According to PBEsol, Li<sub>2</sub>CaBaP<sub>2</sub> (P-3m1, no. 164) has an elastic Debye temperature of 390.2 K.
At the HSE06 level, Tl<sub>2</sub>MoNaF<sub>6</sub> (Fm-3m, no. 225) (+2% biaxial strain in the (111) plane) (remark: without LO-TO splitting) shows a top optical phonon of 517 cm-1.
At the PBEsol level, Al<sub>2</sub>CaSiGeO<sub>8</sub> (P3, no. 143) shows a bulk modulus of 98 GPa.
According to PBEsol, Ni<sub>2</sub>As<sub>2</sub>O<sub>7</sub> (C2/m, no. 12) (at 15 GPa) has a lowest optical phonon at the zone centre (negative if imaginary) of -118.5 cm⁻¹.
According to optPBE-vdW, Al<sub>4</sub>CuNi<sub>3</sub> (P4/mmm, no. 123) has a density of states within about 0.2 eV of the Fermi level of 0.320 states/eV per atom.
According to LDA, Sn<sub>2</sub>CN<sub>4</sub> (Aea2, no. 41) (+2.4% uniaxial strain along [001]) has a calculated smallest direct gap of 1.642 eV.
According to rev-vdW-DF2, ScHf3Nb2 (P-62m) has a volume of 21.0 Å³/atom.
According to PET-OMat-S (machine-learned potential), TlGaOs (I4mm, no. 107) has a bulk modulus of 84 GPa.
At the r2SCAN level, Y<sub>5</sub>SbAs<sub>4</sub> (Immm, no. 71) (on the lattice of Sc5SbAs4) shows a lowest optical phonon at the zone centre (negative if imaginary) of 68.87 cm⁻¹.
According to PET-OMAD-S (machine-learned potential), AgGaTe<sub>4</sub> (P2/m, no. 10) (at 1 GPa) (remark: without LO-TO splitting) has a top optical phonon of 169 cm-1.
According to PBEsol, Rb4SeTe (R-3m) (-1.2% biaxial strain in the (11-20) plane) (remark: without LO-TO splitting) has a top optical phonon of 107 cm-1.
According to DD-PBE0, Ga2Al2P3Sb (Amm2) has a calculated band gap of 0.76 eV.
According to TM, MgCaSeS (Amm2, no. 38) (remark: doubtful: the cell and its end members may not have kept one structure) has an energy of mixing from CaMgS2 and CaMgSe2 in the Cmcm structure of 17.50 meV/atom.
According to LDA, Sn<sub>2</sub>Ni (I4/mcm, no. 140) has a volume of 18.1 Å³/atom.
According to r2SCAN, Pb<sub>3</sub>CdSe<sub>4</sub> (Pm-3m, no. 221) has a density of states within about 0.4 eV of the Fermi level of 0.116 states/eV per atom and a highest zone-centre vibration of the computed cell of 97.43 cm⁻¹.
At the PBEsol level, In4BiSb2Se (I-42m) shows a density of states within about 0.2 eV of the Fermi level of 0.261 states/eV per atom.
At the PBEsol level, ZnCaBr<sub>2</sub> (R-3m, no. 166) shows a mean electron mass of 0.62 m_e.
According to HSEsol, W<sub>2</sub>N (P6<sub>3</sub>/mmc, no. 194) has a calculated band gap of 0.00 eV.
According to HSE06, AgIn2AsS2 (I-4m2) (at 4 GPa) has a volume of 24.5 Å³/atom.
At the r2SCAN level, Li<sub>2</sub>KCsCl<sub>4</sub> (Cmmm, no. 65) (remark: doubtful: the cell and its end members may not have kept one structure) shows an energy of mixing from CsK3Cl4 and CsLi3Cl4 in the Cmmm structure of 114.7 meV/atom.
At the r2SCAN level, GaPdSrBa (R3m, no. 160) (at 2 GPa) shows a change in volume of -8.498 %.
At the LAK level, Cd<sub>2</sub>SrO<sub>3</sub> (P-3m1, no. 164) shows a volume of 14.9 Å³/atom.
At the HSE06 level, Rb2CaCl2I2 (I4/mmm) (at 6 GPa) shows a calculated band gap of 5.34 eV.
At the r2SCAN level, GaCuZr<sub>4</sub> (I422, no. 97) shows a lattice constant a of 6.878 Å, a lattice constant c of 4.977 Å, a density of 7.027 g/cm³, a mean distance to the nearest neighbour of 2.753 Å and a mean distance from Cu to its 2 nearest neighbours of 2.489 Å.
According to MS-B86bl, PbMgSSe (P4/mmm, no. 123) has a volume of 24.6 Å³/atom.
At the HSE06 level, CuZrHf<sub>2</sub> (P4/mmm, no. 123) shows a calculated band gap of 0.00 eV.
At the r2SCAN level, Ge<sub>5</sub>Si<sub>3</sub> (P-43m, no. 215) shows a lowest optical phonon at the zone centre (negative if imaginary) of 94.75 cm⁻¹.
According to PET-OMat-S (machine-learned potential), RhZn<sub>6</sub>Ti (Fm-3m, no. 225) has a bulk modulus of 123 GPa.
At the PBEsol level, MoAs<sub>2</sub> (P6<sub>3</sub>/mmc, no. 194) (remark: without LO-TO splitting) shows a top optical phonon of 366 cm-1.
At the PBEsol level, Bi<sub>3</sub>RbCs<sub>2</sub>Te<sub>2</sub>SSe<sub>3</sub> (P1, no. 1) shows a shear modulus (Hill average) of 16.56 GPa, a Young's modulus (Hill average) of 42.21 GPa, a highest zone-centre vibration of the computed cell of 192.9 cm⁻¹, an energy of mixing from Cs3Bi3Te2SSe3 and Rb3Bi3Te2SSe3 in the Cm structure of 1.679 meV/atom, a Poisson's ratio (Hill average) of 0.274 and a longitudinal speed of sound in a polycrystal of 2.956 km/s.
At the rev-vdW-DF2 level, Ga<sub>2</sub>Au<sub>2</sub>Se<sub>3</sub>Te (C2, no. 5) (remark: doubtful: the gap is so narrow that the bands may be crossed or inverted) shows a calculated band gap of 0.14 eV.
According to r2SCAN+D3(BJ), PoTeCl<sub>2</sub> (C2/m, no. 12) has a highest zone-centre vibration of the computed cell of 290.2 cm⁻¹ and an energy of mixing from PoCl and TeCl in the C2/m structure of -5.494 meV/atom.